Computed values

[r2SCAN+rVV10] bare CoSi2(111), ending in a Si-Co-Si trilayer, surface Si atom (bonded to 3 Co and 3 Si, and to S of the adsorbate; level with the adsorbate-free surface's top heavy atom) beside reacted H2S (split into SH (on Co and Si) and H (on Co)), coverage 0.91 per nm² (remark: other products may be lower): distance from Si to its nearest bonded Co neighbour = 2.22 Å, maximum Si–Co bond length = 2.32 Å, shortest Si-Si bond distance = 2.58 Å, longest Si–Si bond length = 2.59 Å, d(Si–S_ads) = 2.21 Å